Task: estimate the hybrid DFT (HSE06) result for N substituting for O near the a-Al2O3/a-InGa3Zn2O8 interface (at a depth of 1.8 Å in amorphous Al2O3 from interface 1, with 2 Al and 1 Ga nearest neighbors) (remark: one site in one model; this method missed its lab check; includes rebonding).
Answer: vertical trap level ET − EV(a-InGa3Zn2O8) for charge 0 → -1 3.78 eV, E_relax after vertical transition (0 → -1) 1.31 eV, vertical trap level ET − EV(a-InGa3Zn2O8) for charge -1 → 0 0.58 eV, E_relax after vertical transition (-1 → 0) 1.88 eV and ΔQ (0/-1) 5.2 amu^½ Å

Task: estimate the hybrid DFT (HSE06) result for near-interfacial O_i defect in an a-HfO2/a-InGa3Zn2O8 stack (depth 0.3 Å in amorphous InGa3Zn2O8 measured from interface 1, bonds to 1 O and 2 Zn in the +1 charge state and to 2 Hf and 2 Zn in the -2 state) (remark: one site in one model; a metastable level; includes a wider rearrangement of the stack; this method missed its lab check; includes rebonding).
Answer: vertical trap level ET − EV(a-InGa3Zn2O8) for charge -1 → -2 3.39 eV, E_relax after vertical transition (-1 → -2) 1.86 eV and ΔQ (-1/-2) 9.5 amu^½ Å